Computed values

r²SCAN+rVV10 on rev-vdW-DF2 geometries gives an ordered monolayer of the phosphonic acid C4H11O3P (R-PO(OH)2 → RPO3H* + ½ H2, R = butyl) on bare Ta(110) substrate (3.72 molecules/nm², 2 per cell) (remark: this kind of calculation missed its lab check; such changes were mostly too negative) a change in work function on coating of -2.94 eV. HSE06 predicts that a defect pair of a Ge atom occupying an Y lattice site and an interstitial H atom (Ge_{Y}–H_{i}) in cubic yttrium oxide (ground-state structure at each charge state q) (remark: the pair may not be bound; not checked against measurements) has a lowest principal value of the elastic dipole (positive if it expands the crystal) (charge -2, Fermi level at the valence band top) of 6.1 eV, a middle principal value of the elastic dipole (positive if it expands the crystal) (charge -2, Fermi level at the valence band top) of 11.2 eV and a highest principal value of the elastic dipole (positive if it expands the crystal) (charge -2, Fermi level at the valence band top) of 13.4 eV. PBEsol on HSE06 geometries gives a defect pair of an Al atom occupying a Hf lattice site and an interstitial Cu atom (Al_{Hf}–Cu_{i}) in monoclinic hafnium oxide (charge +3, spin 1/2, about C1 symmetry, nucleus: Al with 6 O at 1.85 to 2.18 Å and 1 Cu at 2.53 Å, part of the defect, 2.96 Å from the atom with the most spin) (remark: the isotropic part lacks core polarization) an isotropic ²⁷Al hyperfine coupling a of -0.01 MHz and an axial ²⁷Al hyperfine coupling b (A∥ = a + 2b) of 0.43 MHz. rev-vdW-DF2//r²SCAN+rVV10 predicts that the reaction HBr(g) → Br(surface) + 1/2 H2(g) on Mo(211) slab, initially bare, with Br surface coverage of 4.1 atoms per square nanometre (lateral cell area of 0.97 nm²) (remark: r2SCAN+rVV10 missed its lab check; r2SCAN+rVV10's magnetism here may be an artefact) has a mean reaction energy (from zero up to this coverage) of -2.62 eV. r²SCAN gives Mg on Hf's site next to Ta on Hf's site in HfZrO4 [Pc] (polar orthorhombic phase, Hf and Zr in alternate (001) planes, charge -1) (remark: such values missed their lab check) an initial-state O 1s binding-energy shift from the perfect crystal (one atom 3.0 Å from the defect's centre, the lower in value of 2 sorts there) of -0.54 eV, an initial-state O 1s binding-energy shift from the perfect crystal (one atom 3.0 Å from the defect's centre, the higher in value of 2 sorts there) of -0.47 eV, an initial-state O 1s binding-energy shift from the perfect crystal (one atom 3.2 Å from the defect's centre) of 0.14 eV, an initial-state O 1s binding-energy shift from the perfect crystal (one atom 3.7 Å from the defect's centre) of 0.27 eV, an initial-state O 1s binding-energy shift from the perfect crystal (one atom 3.8 Å from the defect's centre) of -0.57 eV and an initial-state O 1s binding-energy shift from the perfect crystal (one atom 3.9 Å from the defect's centre, the lower in value of 2 sorts there) of -0.15 eV. r²SCAN ΔSCF on r²SCAN+rVV10 geometries gives an N atom (bonded to 2 C and Al) of intact adsorbed Al(NMe2)3 on Ru(0001), with a full layer of H in fcc hollows (coverage 0.99 per nm²) (remark: not checked against measurements; a bond of the surface opens; the hole is probably overscreened in this small cell) a core-level N 1s binding-energy shift (relative to N bonded to 2 C and Al in gaseous Al(NMe2)3, after adding the adsorbate-free surface's work function) of -1.17 eV and a final-state (screening) part of the N 1s shift (relative to N bonded to 2 C and Al in gaseous Al(NMe2)3, after adding the adsorbate-free surface's work function) of -1.64 eV. LAK on r²SCAN geometries gives a Ga atom (bonded to 5 O; 2.46 Å from the defect) at interstitial H (charge +1; as a hydroxyl; nearest metals Ga at 2.3 Å, Ga at 2.5 Å, Ga at 2.5 Å, Ga at 2.7 Å and Zn at 2.8 Å) in amorphous Ga-Zn-O with Ga:Zn = 2:1 (remark: such values missed their lab check; a learned potential made the glass; includes a lasting rearrangement of the glass) a quadrupole coupling C_Q of ⁷¹Ga of 14.1 MHz. DD-PBE0 on HSE06 geometries predicts that a vacancy of Ge next to interstitial F in diamond-cubic Ge [Fd-3m] (at the measured lattice, charge 0, spin 1/2, about Cs symmetry, nucleus: Ge with 4 Ge at 2.44 to 2.47 Å, 6.08 Å from the atom with the most spin, mean of 2 alike) (remark: sensitive to the k-mesh; the isotropic part lacks core polarization) has an isotropic ⁷³Ge hyperfine coupling a of -16.7 MHz and an axial ⁷³Ge hyperfine coupling b (A∥ = a + 2b) of -0.65 MHz. DD-PBE0 on HSE06 geometries gives Si on Ga's site next to Te on P's site in zinc-blende GaP [F-43m] (charge +1, spin 1/2, about C3v symmetry, nucleus: Ga with 4 P at 2.35 to 2.37 Å, 3.35 Å from the atom with the most spin, mean of 3 alike) (remark: this charge is never the stable one) a net spin on the atom (in its Voronoi cell) of 0.023 electrons. PBEsol predicts that the band of the twist of NH2 bonded to Al and Hf (mixed with the bend of NH bonded to three Al; one mode per cell) at the reacting site after the step N-H* + N-Hf(NH2)3* → (N)2Hf(NH2)2* + NH3 (earlier: HfCl4 binds at N-H and loses Cl as HCl, then NH3 replaces the grafted group's Cl with NH2, releasing HCl (three times)) on AlN(10-10), with one NH2 on each top Al and one H on each top N (0.9 nm² cell) (remark: the product may have lower forms) has a harmonic wavenumber of 982 cm-1. r²SCAN with HSE06 band edges gives a P atom occupying an O lattice site (P_{O}) in ferroelectric lithium tantalate (chemical potentials referenced to the elemental phases) (remark: an unsure finite-size correction; not checked against measurements) a most stable charge with Fermi level in mid gap of 7 e. HSE06 predicts that H interstitial defect in the vicinity of the monoclinic ZrO2(001)/a-SiO2 interface (a-SiO2 at 1.5 Å from interface 1, q = +1 with 1 bonded O, q = -1 with 1 bonded Si, Fermi level at EV of monoclinic ZrO2, against gas-phase H2 molecules) (remark: one site in one model; the H stays a proton, with its electrons on the stack's own atoms; not checked against measurements) has a formation energy (charge 0) of 1.26 eV. CCSD(T)//ωB97X-D3(BJ) gives the gas-phase dissociative ionization e⁻ + SiCpCl3 → SiCpCl2 + Cl⁺ + 2 e⁻ (remark: not checked against measurements) a thermochemical threshold energy at 0 K of 17.67 eV. r²SCAN predicts that a defect pair of a Mo vacancy and an interstitial H atom (V_{Mo}–H_{i}) in 2H-molybdenum disulfide [#194] (2H polytype, at the measured lattice, charge -3, Cs symmetry, local vibrational mode: the 2nd highest of 3, a bend or wag of H across its bond to S) (remark: the structure may be metastable in r2SCAN) has a harmonic wavenumber of 687 cm-1, a harmonic wavenumber (D in place of the defect's H) of 498 cm-1 and a harmonic wavenumber (³⁴S in place of ³²S at an S 1.35 Å from the defect's H) of 686 cm-1. r²SCAN+rVV10 on r²SCAN geometries gives W_i in a-SiN:H ([H] = 20 at.%) (lowest-energy site per supercell, averaged over supercells) (remark: not checked against measurements; the glass is a bond-switching model; the guest binds to a flaw of the glass in some cells; inside a band) a transition level above valence band (+4/+2) of -0.06 eV. r²SCAN+rVV10 predicts that a C atom (in C12H10Co2O6; bonded to H, C and 2 Co) of reacted dicobalt hexacarbonyl tert-butylacetylene (rearranged) on adsorbate-free Al(111) (at a coverage of 0.91/nm²) (remark: other products may be lower) has a bond length C-H of 1.08 Å, a bond length C-C of 1.32 Å, a bond length C-Co of 1.98 Å and a height above the adsorbate-free surface's top heavy atom of 5.3 Å. r²SCAN ΔSCF predicts that a Ga atom (neighbours O at 1.83, 1.90 and 1.93 Å; H at 1.54 Å; nearest metal Zn at 2.82 Å; 1.54 Å from the defect) at an O vacancy holding one H (charge +1; as H on metal; the missing O was bonded to 1 In and 2 Ga; nearest metals Ga at 1.7 Å, In at 2.7 Å, Ga at 2.9 Å, Ga at 3.0 Å and Zn at 3.1 Å) in amorphous In-Ga-Zn oxide (In:Ga:Zn = 1:2:1) (remark: not checked against measurements; a learned potential made the glass; without the cell's charged background, about 0.2 eV higher per unit of positive charge) has a core-level Ga 2p binding-energy shift (relative to its element's mean in the defect-free film) of -0.14 eV. HISS + transition-state theory with a kT/h prefactor predicts that a Si dangling bond (backed by one Ge, one O and one Si) near the interface of HfO2/SiO2 on Si0.75Ge0.25(001) strained to Si (0.6 Å into the Si0.75Ge0.25 from interface 1, the upper (001) face of Si0.75Ge0.25 against SiO2, total charge 0, reaction: Si-H + H2S → Si-SH + H2) (remark: one path at one site in one model; an end point may not be fully relaxed; the products have a lower arrangement; not checked against measurements) has a log10 of the zero-point-corrected reverse rate per second (at 125 °C) of -18.9 and a log10 of the zero-point-corrected reverse rate per second (at 400 °C) of -5.7. HSE06 on r²SCAN geometries predicts that an O atom (bonded to 2 Ga and 1 Zn; to 1 In, 1 Ga and 1 Zn without the defect; 2.47 Å from the defect) at an O vacancy with one H 3.0 Å away (charge -1; as H on metal; the missing O was bonded to 1 In, 1 Ga and 1 Zn; the metals nearest to the vacant site are Zn at 1.6 Å, In at 2.0 Å, Ga at 2.5 Å, Zn at 3.1 Å and Zn at 3.5 Å) in a-InGaZnO4 model prepared by cooling at 270 K/ps (remark: such values missed their lab check; a learned potential made the glass; it may ionize in a larger cell; metals trap two of the electrons, and in HSE06 such forms are almost never as stable as charge +1; includes a lasting rearrangement of the glass) has a quadrupole coupling C_Q of ¹⁷O of 5.34 MHz. r²SCAN predicts that a defect pair of a Hf atom occupying a Zr lattice site and a N atom occupying an O lattice site (Hf_{Zr}–N_{O}) in monoclinic zirconia [#14] (charge state -1, at the O site coordinated by 4 Zr at 2.15–2.27 Å) (remark: such values missed their lab check) has an initial-state O 1s binding-energy shift from the perfect crystal (one atom 3.2 Å from the defect's centre, the higher in value of 2 sorts there) of -0.20 eV, an initial-state O 1s binding-energy shift from the perfect crystal (mean over 2 atoms 3.5 Å from the defect's centre) of -0.20 eV, an initial-state O 1s binding-energy shift from the perfect crystal (one atom 4.2 Å from the defect's centre) of -0.20 eV, an initial-state O 1s binding-energy shift from the perfect crystal (one atom 4.3 Å from the defect's centre) of -0.26 eV and an initial-state O 1s binding-energy shift from the perfect crystal (one atom 4.7 Å from the defect's centre) of -0.23 eV. ωB97M-V//ωB97X-D3(BJ) predicts that the gas-phase dissociative ionization e⁻ + SbMe2(tBu) → SbMe2 + tBu⁺ + 2 e⁻ (remark: not checked against measurements) has a thermochemical threshold energy at 0 K of 8.77 eV. rev-vdW-DF2 on r²SCAN+rVV10 geometries predicts that the reaction Si-O + H2 → Si-H + H-O of one molecule with one Si-O bond in normal-density amorphous SiO2 generated by bond switching (for one representative 1.62 Å Si–O bond, attacked Si coordinated by 4 O, leaving O by 2 Si, Si–O–Si angle 127°) (remark: barely checked against measurements; the glass is a bond-switching model; probably about 0.2 eV too low, to judge by coupled cluster on molecules) has a transition-state energy (relative to the free gas and the empty glass) of 2.59 eV and an activation barrier (from the molecule's lowest state beside the bond) of 2.56 eV. r²SCAN predicts that Ba-doped polar orthorhombic HfO2 (Pca2₁) with Ba on 6.25% of cation sites and charge-compensating vacancies on 3.12% of O sites ((111) film, -2% epitaxial strain, one Hf30Ba2O62 SQS supercell) (remark: not checked against measurements) has a mean static permittivity (at fixed strain) of 21.9, a static permittivity normal to the film (at fixed strain) of 25.2, a mean optical permittivity of 4.66, a static permittivity along the long axis a (at fixed strain) of 19.8, a static permittivity along b (at fixed strain) of 21.2 and a static permittivity along the polar axis c (at fixed strain) of 24.8. B2GP-PLYP-D3(BJ)//ωB97X-D3(BJ) predicts that the gas-phase dissociative ionization e⁻ + SbCl2(NiPr2) → SbCl(NiPr2)⁺ + Cl + 2 e⁻ (remark: not checked against measurements) has a thermochemical threshold energy at 0 K of 9.95 eV. HSE06 ΔSCF on r²SCAN geometries gives a Zn atom (with a share of the trapped electrons; neighbours O at 1.95, 2.05 and 2.06 Å; nearest metal Ga at 2.46 Å; 4.11 Å from the defect) at interstitial H (charge -1; as a hydroxyl; nearest metals Ga at 2.4 Å, Ga at 2.5 Å, Zn at 2.8 Å, Ga at 2.9 Å and Ga at 3.0 Å) in amorphous Ga-Zn-O with Ga:Zn = 5:1 (remark: not checked against measurements; a learned potential made the glass; metals trap two of the electrons; includes a lasting rearrangement of the glass; without the cell's charged background, about 0.2 eV higher per unit of positive charge) a core-level Zn 2p binding-energy shift (relative to its element's mean in the defect-free film) of -0.25 eV. DD-PBE0 on HSE06 geometries gives a defect pair of a Sn atom occupying a Ge lattice site and a Si vacancy (Sn_{Ge}–V_{Si}) in zincblende Si0.5Ge0.5 (ordered alloy phase, net charge -1, electron spin 1/2, defect symmetry ≈ Cs) (remark: sensitive to the k-mesh) a net spin on all the Ge atoms of 0.55 electrons, a net spin on all the Si atoms of 0.45 electrons and a net spin on all the Sn atoms of 0.01 electrons. binary-encounter-Bethe (BEB) theory on G0W0 levels//ωB97X-D3(BJ) gives gaseous GeH(OH)2 (name: hydridodihydroxogermanium) (remark: not checked against measurements) an electron energy at the peak of the ionization cross section of 80 eV. r²SCAN gives an O atom (bonded to 3 In at 2.03 to 2.13 Å) in amorphous In-Ga-Zn-O (In:Ga:Zn = 3:1:1) (pristine, quenched model 8) (remark: such values missed their lab check; a learned potential made the glass) a quadrupole coupling C_Q of ¹⁷O of 5.85 MHz and a field-gradient asymmetry η of 0.66. r²SCAN predicts that an O atom (bonded to 1 In, 1 Ga and 2 Zn; 3.12 Å from the defect) at an O vacancy (charge 0; the missing O was bonded to 1 In and 2 Ga; nearest metals Ga at 1.6 Å, Ga at 1.8 Å, In at 2.5 Å, Ga at 3.0 Å and Zn at 3.2 Å) in amorphous In-Ga-Zn oxide (In:Ga:Zn = 1:3:2) (remark: such values missed their lab check; a learned potential made the glass) has a quadrupole coupling C_Q of ¹⁷O of 2.82 MHz and a field-gradient asymmetry η of 0.81. PBEsol gives a defect pair of an In atom occupying a Zn lattice site and a Zn vacancy (In_{Zn}–V_{Zn}) in cubic zinc sulfide (in the lowest-energy configuration along its migration path) (remark: a rival form or path lies close; not checked against measurements) a lowest principal value of the elastic dipole (positive if it expands the crystal) (charge -1, Fermi level at the valence band top) of -1.1 eV, a middle principal value of the elastic dipole (positive if it expands the crystal) (charge -1, Fermi level at the valence band top) of -0.6 eV and a highest principal value of the elastic dipole (positive if it expands the crystal) (charge -1, Fermi level at the valence band top) of -0.3 eV. TASK gives interstitial oxygen close to the interface between HfO2 and GaN(0001) (1.0 Å into the amorphous HfO2 from interface 1, the Ga face, (0001), of GaN against HfO2, bonded to 2 Ga + 1 N at charge +2, bonded to 1 Ga + 2 Hf at charge -2) (remark: one site in one model; the defect moves or rebonds away from this site; its depth differs with its charge; the same calculation in HSE06 missed its lab check) an effective correlation energy U (charge +1) of -0.44 eV. G0W0@ωB97X-D3(BJ)//ωB97X-D3(BJ) predicts that gaseous CoCp(vtms) (name: (cyclopentadienyl)(vinyltrimethylsilane)cobalt) (remark: not checked against measurements) has a binding energy of occupied level 13 (counted from the highest, with levels of like energy grouped) of 10.4 eV, a binding energy of occupied level 14 (counted from the highest, with levels of like energy grouped) of 10.5 eV, a binding energy of occupied level 15 (counted from the highest, with levels of like energy grouped) of 10.5 eV, a binding energy of occupied level 16 (counted from the highest, with levels of like energy grouped) of 10.7 eV, a binding energy of occupied level 17 (counted from the highest, with levels of like energy grouped) of 10.8 eV and a binding energy of occupied level 18 (counted from the highest, with levels of like energy grouped) of 10.9 eV.